First-principles data

intermetallic Th2Hg in I4/mcm / r2SCAN / stiffness coefficient c11: 110 GPa / stiffness coefficient c12: 63.5 GPa / stiffness coefficient c13: 54.4 GPa / stiffness coefficient c33: 107 GPa / stiffness coefficient c44: 28.1 GPa / stiffness coefficient c66: 27.3 GPa
SrLi2PH in Cmcm / r2SCAN shifted to the HSE06 gap / index of refraction along a at a wavelength of 589 nm: 2.60 / refractive index at 589 nm for light polarized along b: 2.74 / refractive index along the c axis at 589 nm: 2.76
manganese iron tin carbide (MnFe2SnC) in C2/m / r2SCAN / EFG tensor eigenvalue V_zz for Sn: 6.29 ×10²¹ V/m² / Sn-site field-gradient asymmetry parameter: 0.52 / EFG tensor eigenvalue V_zz for C: -0.22 ×10²¹ V/m² / C-site field-gradient asymmetry parameter: 0.16
intermetallic NbVNi6 in Pmm2 / r2SCAN / average volume per atom: 11 A^3/atom
Zn2In2Ga in P4/mbm / r2SCAN / 3d-projected electron count per Zn site in the occupied bands: 10 / centre of gravity of the occupied Zn 3d states with respect to the Fermi energy: -7.77 eV / 5s-projected electron count per In site in the occupied bands: 1.5 / centre of gravity of the occupied In 5s states with respect to the Fermi energy: -4.77 eV / 5p-projected electron count per In site in the occupied bands: 2.1 / centre of gravity of the occupied In 5p states with respect to the Fermi energy: -3.88 eV
Mg3PtAg in Cmcm / r2SCAN / incompressibility: 70 GPa
strontium tungsten fluoride (SrWF6) in R-3 / r2SCAN+U / average volume per atom: 18 A^3/atom
rubidium lanthanum neptunium telluride (Rb3La2NpTe6) in C2/m / r2SCAN+rVV10 / electron band mass: 0.62 m0
cesium lithium calcium chloride (CsLiCaCl4) in P21/m / r2SCAN+rVV10 shifted to the HSE06 gap / refractive index at 589 nm for light polarized along b: 1.67 / refractive index at 589 nm in a direction 18° from the a axis: 1.68 / RI at 589 nm (37° from the c axis): 1.70
ZrSnSe3 in Pnma / r2SCAN+rVV10 / incompressibility: 28 GPa
Sr2CoRuO6 in C2/m / r2SCAN+U / electron band mass: 2.10 m0
C7H8N6O2S in P-1 / r2SCAN+rVV10 / EFG tensor eigenvalue V_zz for S: 16.1 ×10²¹ V/m² / S-site field-gradient asymmetry parameter: 0.86 / S quadrupolar coupling constant C_Q (absolute value): 27.1 MHz / highest-frequency S NQR line: 15.1 MHz
copper iron vanadium oxide (CuFeV4O12) in C2 / r2SCAN+U / electron band mass: 8.00 m0
sodium manganese hafnium telluride (Na2MnHfTe4) in P2/m / r2SCAN+rVV10 / paramagnetic Curie–Weiss temperature: -41 K
Rb8H3Cl4F in R-3m / r2SCAN+rVV10 / average volume per atom: 30 A^3/atom
Na3Pa3UN8 in R-3m / r2SCAN shifted to the HSE06 gap + SOC / index of refraction at 589 nm for light polarized perpendicular to the c-axis: 2.68 / refractive index along the c axis at 589 nm: 2.13
Ag3AsF12 in P-1 / r2SCAN / stiffness coefficient c44: 8.1 GPa / stiffness coefficient c55: 7.6 GPa / stiffness coefficient c66: 18.3 GPa / stiffness coefficient c14: 1.0 GPa / stiffness coefficient c15: -3.1 GPa / stiffness coefficient c16: 0.3 GPa
scandium cobalt phosphide (Sc2Co12P7) in P-6 / r2SCAN / intraband plasma frequency: 1.27 eV / root-mean-square Fermi velocity: 1.39 ×10⁵ m/s / ρλ: 45.6 ×10⁻¹⁶ Ω m² / lowest Drude plasma frequency: 1.00 eV / maximum Drude plasma frequency: 1.69 eV / figure of merit ρλ along the optimal transport axis: 24.9 ×10⁻¹⁶ Ω m²
intermetallic Ti5AuGa2 in I4/mcm / r2SCAN / mean Bader effective charge Q_B of Ti: 1.08 e / mean Bader effective charge Q_B of Au: -2.35 e / mean Bader effective charge Q_B of Ga: -1.48 e
barium lutetium cobalt oxide (BaLuCo4O7) in Pna21 / r2SCAN+U / magnetisation μ_0M: 0.067 T
La2RhAs2 in P63/mmc / r2SCAN+rVV10 / mean interband ε″ (800–2500 nm): 18
VHBr4 in C2/c / r2SCAN+U+rVV10 / in-plane effective mass of holes: 1.6 m0 / hole density-of-states effective mass: 4.0 m0 / effective density of states in the valence band at room temperature: 2e+20 cm⁻³ / E(VB) − E(VB−1) in the spin channel of the valence-band maximum: 0.06 eV / depth of the opposite-spin valence-band top below the VBM: 0.49 eV
FeB-type zirconium monosilicide / r2SCAN / volume-specific absorption cross-section σ_abs/V of a small sphere in H₂O (400–700 nm): 14 μm²/μm³ / volume-specific absorption cross-section σ_abs/V of a small sphere in H₂O (700–1350 nm): 4.9 μm²/μm³
Th5AsS4 in Immm / r2SCAN / average Bader volume per Th atom: 23.2 Å³ / average Bader volume per As atom: 28.4 Å³ / average Bader volume per S atom: 24.4 Å³
PrPd2O4 in I41/a / r2SCAN / 5d-projected electron count per Pr site in the occupied bands: 1.2 / centre of gravity of the occupied Pr 5d states with respect to the Fermi energy: -3.63 eV / 4d-projected electron count per Pd site in the occupied bands: 8.4 / centre of gravity of the occupied Pd 4d states with respect to the Fermi energy: -2.78 eV / 2p-projected electron count per O site in the occupied bands: 4.9 / centre of gravity of the occupied O 2p states with respect to the Fermi energy: -3.32 eV
C30H18O6 in P-1 / HSE06 / calculated band gap: 3.0 eV
zirconium niobium boride (ZrNb2B4) in Immm / r2SCAN / ε′(633 nm): 1.7 / imaginary relative permittivity (2nk) at 633 nm: 23
Ca6N3H2Br in P-3m1 / r2SCAN / Br quadrupolar coupling constant C_Q (absolute value): 90.7 MHz / highest-frequency Br NQR line: 45.3 MHz
thallium molybdenum sulfide (Tl2Mo9S11) in R-3 / HSE06 / calculated band gap: 0.0 eV
Ta3GaSi in Cmmm / r2SCAN / modulus of elasticity in shear: 127 GPa / modulus of elasticity in tension: 318 GPa / Poisson's ratio σ: 0.25 / density ρ: 13.3 g/cm³ / bulk modulus B: 212 GPa / Ranganathan–Ostoja-Starzewski anisotropy index: 0.16
SrPd2In2 in P4/nmm / r2SCAN / mean Bader effective charge Q_B of Sr: 1.44 e / mean Bader effective charge Q_B of Pd: -0.95 e / mean Bader effective charge Q_B of In: 0.23 e
Bi3PSe3 in P21/m / r2SCAN+rVV10 shifted to the HSE06 gap / calculated energy difference ΔE (absorption onset minus band gap): 0.07 eV / energy at which direct absorption first reaches 10 per micrometre: 1.20 eV / direct contribution to the absorption coefficient at 589 nm: 73 per μm / photovoltaic efficiency limit of a 0.5 μm film from direct optical transitions: 26.7 %